Bi2Mg2Ba (P-3m1, no. 164), point defect O_Bi, defect formation energy minimized over growth conditions
functional: r2SCAN+rVV10 with HSE06 band edges
formation energy with Fermi level in mid gap: 2.81 eV

Mg6SeS5 (C2/m, no. 12), point defect v_Mg, 8j position, fractional coordinates 0.24, 0.33, 0.75, at the defect's most favourable allowed chemical potentials
functional: r2SCAN with HSE06 band edges
formation energy with Fermi level in mid gap: 0.46 eV

Y2TeSe2 (Immm, no. 71), point defect Br_Se, defect formation energy minimized over growth conditions
functional: r2SCAN+rVV10 with HSE06 band edges
formation energy with Fermi level in mid gap: -0.25 eV

BeCd3S4 (P-43m, no. 215), point defect Be_i, defect formation energy minimized over growth conditions
functional: r2SCAN with HSE06 band edges
remark: further charges may be stable
formation energy with Fermi level in mid gap: 0.76 eV

La2Ti2SiO9 (C2/m), P on Si's site, in the growth that favours it most
functional: r2SCAN with HSE06 band edges
remark: further charges may be stable
formation energy with Fermi level in mid gap: -1.32 eV

Nb2MgO6 (Pbcn, no. 60), point defect Pm_Mg, defect formation energy minimized over growth conditions
functional: r2SCAN with HSE06 band edges
remark: further charges may be stable
formation energy with Fermi level in mid gap: -0.11 eV

Ta2Ca4O9 (P2_1/c, no. 14), point defect Ta_Ca, Wyckoff position 2d (0.5, 0, 0.5), growth conditions most favorable for the defect
functional: r2SCAN with HSE06 band edges
remark: further charges may be stable
formation energy with Fermi level in mid gap: -4.09 eV

Ge5Si11 (P1, no. 1), point defect Ga_Ge, 1a site, fractional coordinates 0.49, 0.43, 0.69, growth limit where the defect forms most readily
functional: r2SCAN with HSE06 band edges
formation energy with Fermi level in mid gap: 0.16 eV

MgHg2Te3 (Cc), Hg vacancy, site 4a at 0.0 0.42 1.0, in the growth that favours it most
functional: r2SCAN+rVV10 with HSE06 band edges
remark: further charges may be stable
formation energy with Fermi level in mid gap: 1.24 eV

Sc2CaO4 (Fd-3m, no. 227), point defect v_Ca, defect formation energy minimized over growth conditions
functional: r2SCAN with HSE06 band edges
formation energy with Fermi level in mid gap: 1.58 eV

Cd2SeS (P-4m2, no. 115), point defect v_Se, defect formation energy minimized over growth conditions
functional: r2SCAN+rVV10 with HSE06 band edges
remark: further charges may be stable
formation energy with Fermi level in mid gap: 1.25 eV

Ag2La2O2TeSe (P4mm, no. 99), point defect Pr_La, 1b (0.5 0.5 0.6), allowed μ_i giving the lowest defect E_form
functional: r2SCAN with HSE06 band edges
formation energy with Fermi level in mid gap: 0.06 eV

Zn3Se2S (Cc, no. 9), point defect S_Zn, 4a site, fractional coordinates 0.02, 0.42, 0.01, growth limit where the defect forms most readily
functional: r2SCAN with HSE06 band edges
formation energy with Fermi level in mid gap: 2.61 eV

Cu2ZnSnSeS3 (P1), Mg on Cu's site, site 1a at 0.21 0.74 0.47, in the growth that favours it most
functional: r2SCAN with HSE06 band edges
formation energy with Fermi level in mid gap: 0.58 eV

Ba2Si (Pnma), Ba vacancy, site 4c at 0.02 0.25 0.17, in the growth that favours it most
functional: r2SCAN with HSE06 band edges
remark: further charges may be stable
formation energy with Fermi level in mid gap: 1.65 eV

orthorhombic ScLaO3, point defect N_O, 8d site (0.2, 0.55, 0.7), growth conditions most favorable to the defect
functional: r2SCAN with HSE06 band edges
formation energy with Fermi level in mid gap: 1.24 eV

TaZn2N3 (Cmc2_1, no. 36), point defect Al_Zn, in equilibrium with the host's decomposition products
functional: r2SCAN with HSE06 band edges
formation energy with Fermi level in mid gap: 0.03 eV

Lu2O4 (C2/m, no. 12), point defect v_O, 4i site at (0.4, 0, 0.55), in equilibrium with the host's decomposition products
functional: r2SCAN with HSE06 band edges
formation energy with Fermi level in mid gap: 0.59 eV

Al2K3As3 (P2_1/m, no. 11), point defect H_i, defect formation energy minimized over growth conditions
functional: r2SCAN+rVV10 with HSE06 band edges
formation energy with Fermi level in mid gap: 1.40 eV

AlInTe3 (Cc, no. 9), point defect Sn_In, defect formation energy minimized over growth conditions
functional: r2SCAN+rVV10 with HSE06 band edges
formation energy with Fermi level in mid gap: 0.88 eV

BaNaP3O9 (P2_12_12_1, no. 19), point defect Mg_Na, defect formation energy minimized over growth conditions
functional: r2SCAN with HSE06 band edges
remark: further charges may be stable
formation energy with Fermi level in mid gap: 0.47 eV

2H-ScCuO2, point defect v_Cu, defect formation energy minimized over growth conditions
functional: r2SCAN with HSE06 band edges
remark: further charges may be stable
formation energy with Fermi level in mid gap: 0.19 eV

BaSiP2O8 (C2/m, no. 12), point defect C_O, 8j position, fractional coordinates 0.02, 0.25, 0.33, at the defect's most favourable allowed chemical potentials
functional: r2SCAN with HSE06 band edges
remark: further charges may be stable
formation energy with Fermi level in mid gap: 4.70 eV

Al2GaN3 (Cm, no. 8), point defect H_i, defect formation energy minimized over growth conditions
functional: r2SCAN with HSE06 band edges
formation energy with Fermi level in mid gap: 2.27 eV